Computed values

When the initial uptake of MoOF4 with no inhibitor on wurtzite CoO(0001) with 5.7 bridging OH per nm² (a model of cobalt's native oxide) versus amorphous SiO2 with 4.1 OH per nm² (precursor at 10 Pa) is calculated with transition-state theory on rev-vdW-DF2//r²SCAN+rVV10 (no better than guessing on published processes) (remark: this method missed its lab check on sticking probabilities; first steps on ideal surfaces, not a film's selectivity; one patch of a glass that a learned potential made; the slab has a lower form; this approach missed its lab check on selectivity; this method nearly closes the oxide's gap; uptake on oxidised Co may be too high), the log₁₀ of the uptake-rate ratio of oxidized Co to SiO2 at 250 °C is 0.7 and the log₁₀ of the uptake-rate ratio of oxidized Co to SiO2 at 400 °C is 1.5.